GaSb (F-43m) with Si on 3.12% of the Ga sites (5.5×10²⁰ cm⁻³), periodic array of neutral dopants, at the undoped r2SCAN+rVV10 lattice, no spin-orbit coupling by LAK on r²SCAN geometries (remark: not checked against measurements) => energy shift on doping of the lowest component of the split conduction band minimum -0.180 eV, spectral weight of the lowest sublevel of the split CBM 55 %, shift of the second-lowest split CBM level upon doping 0.036 eV, CB-edge spectral weight in the 2nd-lowest split level 42 %